{"formula": "H_i near the a-HfO2/a-Al2O3 interface", "case": "1.1 Å into the amorphous Al2O3 from interface 1, bonded to 1 O at charge +1, bonded to 1 Al + 1 Hf at charge -1", "xc": "r2SCAN", "remark": "one site in one model; its depth differs with its charge; the same calculation in HSE06 missed its lab check", "(+1/-1) charge transition level above the VBM of amorphous HfO2 [eV]": 2.95}
{"formula": "V_O with 2 added H near the a-HfO2/a-SiO2 interface", "case": "2.7 Å into the amorphous HfO2 from interface 1", "xc": "HSE06", "remark": "one site in one model; this method missed its lab check", "(+2/0) charge transition level above the VBM of amorphous HfO2 [eV]": 3.70}